compound & space group & system & observed & theory & remark & result \\
\hline
Cd$_2$CaAs$_2$ (11$\bar{2}$0) & P$\bar{3}$m1 & 8.9 Å film & - & HSE06@PBE & - & computed electronic band gap 0.88 eV \\
β-elemental tin (001) & - & 12.9 Å film & - & PBE & - & avg. NN distance r$_{NN}$ 3.075 Å; film thickness measured between the outermost atomic centers 12.30 Å; shortest interatomic distance 3.009 Å \\
ZnMgSe$_2$ (11$\bar{2}$0) & P3m1 & 4.1 Å film & - & PET-OMAD-S (machine-learned potential) & - & surface energy γ 0.35 J/m2 \\
GaAl$_5$N$_6$ & P31m & - & - & PET-OMat-S (machine-learned potential) & - & formation energy from the elements -1.31 eV per atom \\
MoWS$_2$Te$_2$ & Cm & two-dimensional crystal, 1 layer & - & r2SCAN+rVV10 & - & electron affinity χ 4.01 eV \\
LaSO (110) & Cmce & 10.7 Å film & - & r2SCAN & - & surface energy γ 0.97 J/m2 \\
hafnium nitride iodide & - & two-dimensional crystal, under -2% of biaxial strain in its plane & - & revPBE & - & electron affinity χ 3.61 eV \\
CoNi3Si4 & Pm & Fe substituting for Co, under +2% of biaxial strain in the (100) plane (on the ordered crystal's own axes), 1 in 4 & - & PBEsol & - & near-Fermi-level density of states (DOS, window half-width ≈ 0.4 eV) 0.321 states/eV per atom \\
TiSnO4 & Cmmm & (010) surface, 13.3 Å film & - & r2SCAN & - & ionization energy 7.68 eV \\
Nb$_2$HfCN$_2$ (001) & Immm & 14.1 Å film & - & PET-OMat-S (machine-learned potential) & - & surface energy γ 1.80 J/m2 \\
Au$_2$NiPd (110) & P4/mmm & 8.3 Å film & - & RPBE & doubtful: it includes the strain energy of another functional's geometry & surface energy γ 1.24 J/m2 \\
Ga$_3$NAs$_2$ & P3m1 & Ge$_{\mathrm{As}}$ defect (site 1 of 2), 1 in 8 & - & PET-OMat-S (machine-learned potential) & - & substitution energy E$_{sub}$ 1.01 eV \\
RuTiO$_4$ (100) & P$\bar{4}$2$_1$m & 9.3 Å film & - & LDA & - & computed electronic band gap 0.00 eV \\
ZnMgO$_2$ (010) & Cm & 6.5 Å film & Mg0.5Zn0.5O (alloy): band gap 4.5 eV (film) & PBEsol & - & computed electronic band gap 2.14 eV \\
Al$_2$GaIn$_2$P$_2$As$_3$ & Pm & - & - & r2SCAN & doubtful: it includes the strain energy of another functional's geometry & ΔE$_{mix}$ vs. Cm Ga$_3$Al$_2$P$_2$As$_3$ and Cm In$_3$Al$_2$P$_2$As$_3$ -0.096 meV atom⁻¹ \\
Pb3SnO4 & Pm & sheet, 2 layers & - & PBE0@PBE & - & computed electronic band gap 3.20 eV \\